Simulation summary

Crystal & Space group & Case & Theory & Theoretical minimum vertical band gap [eV] \\
\hline
lutetium chromium oxide (Lu2CrO6) & No. 121 & in the Lu2MoO6 lattice & HSE06 & 3.971 \\